## Pt1 Se4 Sn1 (C2/m, monoclinic), As at the Se position (AsSe) (next to 2 Pt and 1 Sn), 1 in every 24 substituted
rVV10 results
calculated energy of the lowest unoccupied state relative to the highest occupied state: 0.000 eV

## chalcopyrite cadmium germanium diarsenide, Sb at the Ge position (SbGe), 1 in every 10 substituted
rev-vdW-DF2 results
calculated energy of the lowest unoccupied state relative to the highest occupied state: 0.000 eV

## ordered In0.75Ga0.25As0.5Sb0.5 (Pmm2, orthorhombic), Te at the Sb position (TeSb), 1 in every 8 substituted
vdW-DF2 results
calculated energy of the lowest unoccupied state relative to the highest occupied state: 0.000 eV

## B20 CoSi (P213)
vdW-DF-cx results
calculated energy of the lowest unoccupied state relative to the highest occupied state: 0.000 eV

## ordered W0.75Mo0.25S0.5SeTe0.5 (P3m1, trigonal), Br at the Se position (BrSe) (site 3 of 4), 1 in every 12 substituted
rev-vdW-DF2 results
calculated energy of the lowest unoccupied state relative to the highest occupied state: 0.000 eV

## Ga1 In2 N3 (C2221, orthorhombic), S at the N position (SN) (next to 1 Ga and 3 In), 1 in every 12 substituted
DFT (PBEsol) results
calculated energy of the lowest unoccupied state relative to the highest occupied state: 0.000 eV

## ordered Sn0.5Ge0.5S0.25Se1.75 (P3m1, trigonal)
r2SCAN+D3(BJ) results
calculated energy of the lowest unoccupied state relative to the highest occupied state: 0.172 eV

## ordered In0.25Al0.75As (P-4m2, tetragonal), neutral In on the As site (InAs) (site 2 of 5), supercell of 32 atoms
hybrid DFT (HSE06) results
calculated energy of the lowest unoccupied state relative to the highest occupied state: 0.000 eV

## Cu2 Hg1 S2 Se2 Sn1 (C2, monoclinic), Cl at the S position (ClS), 1 in every 8 substituted
PBEsol+D3 results
calculated energy of the lowest unoccupied state relative to the highest occupied state: 0.000 eV

## rutile stannic oxide (P42/mnm, tetragonal), Ag at the Sn position (AgSn), 1 in every 8 substituted
hybrid DFT (HSE06) results
calculated energy of the lowest unoccupied state relative to the highest occupied state: 0.000 eV

## tantalum monophosphide (TaP) (I41md, tetragonal), neutral N interstitial defect (N_i), supercell of 36 atoms
OFR2 results
calculated energy of the lowest unoccupied state relative to the highest occupied state: 0.000 eV

## ordered Sn0.0625Ge0.375Si0.5625 (Pm, monoclinic)
r2SCAN+SOC results
calculated energy of the lowest unoccupied state relative to the highest occupied state: 0.158 eV